Calculated properties

Crystal	Symmetry	System	Method	Energy release (−ΔE) on reactive uptake of O2 [eV per molecule]	O2 uptake by weight in the first reaction step [%]
TaTi2O2N	P3_121, trigonal	species: O2	r²SCAN	9.09	1.5
Ti2Ge	P6_3/mmc, hexagonal	species: O2	r²SCAN	11.83	1.4
Ti4SiB7	Pmmm	species: O2	r²SCAN	9.01	5.4
YOsIr	Imma	species: O2	r²SCAN	11.50	2.5
Ti2BN	P63/mmc	species: O2	r²SCAN	10.48	4.0